Calculated properties

BaZrN2 [I-42d] by mBEEF -> me* 0.89 mₑ